Simulation summary

We ran DFT (r2SCAN) on Cd substituting for Mg in Ca4MgAg5 (space group P4/mmm) (1 in 4) and found that its unit-cell edge length a is 3.624 Å, its unit-cell parameter c is 18.02 Å, its mean dopant–neighbour distance over the 8 closest atoms is 2.968 Å and its relative variation of the volume per atom is 0.084 %.